Computed values

monoclinic ZrO2 (space group P21/c), F on O's site next to Si on Zr's site, charge +1, on the O site with 3 Zr at 2.05 to 2.16 Å, atom: O with 1 Si at 1.78 Å and 3 Zr at 2.23 to 2.78 Å, 1.8 Å from the defect by r²SCAN => QTAIM atomic charge of O in the ground state -1.47 e, Bader charge difference Δq of O (defective minus pristine crystal) -0.11 e
HfZrO4 (space group Pc), vacancy of Hf next to interstitial H, polar orthorhombic phase, Hf and Zr in alternate (001) planes, charge -3 by r²SCAN => atoms-in-molecules (AIM) charge of one oxygen atom 3.7 Å from the defect's center -1.34 e, atoms-in-molecules (AIM) charge of one zirconium atom 3.7 Å from the defect's center 2.64 e, atoms-in-molecules (AIM) charge of one zirconium atom 3.8 Å from the defect's center 2.65 e
α-cristobalite SiO2(101) surface with 4.9 single silanol groups per nm², surface O atom (bonded to H and Si, and to La of the adsorbate; level with the adsorbate-free surface's top heavy atom) beside the adsorbed product of the step La-O-H* + Hf(NMe2)4 → La-O-Hf(NMe2)3* + HNMe2 (earlier: LaCp3 binds at O-H and loses Cp as CpH, then H2O replaces the grafted group's Cp with OH, releasing CpH (twice)), coverage 0.61 per nm² by r²SCAN on r²SCAN+rVV10 geometries (remark: the product may have lower forms) => atoms-in-molecules (AIM) charge on O in the ground state -1.48 e, Bader charge of O with the core hole (hole charge included) -0.89 e
a-Al2O3 with OH coverage of 7.2 nm⁻², surface O atom (bonded to H and 2 Al; donating an H bond to O; 2.5 Å below the adsorbate-free surface's top heavy atom) beside intact adsorbed GaMe3, coverage 0.90 per nm² by r²SCAN on r²SCAN+rVV10 geometries (remark: one small patch, and a learned potential made the glass; the surface is metastable, as it has a lower form; a bond of the surface opens) => atoms-in-molecules (AIM) charge on O in the ground state -1.57 e, Bader charge of O with the core hole (hole charge included) -0.92 e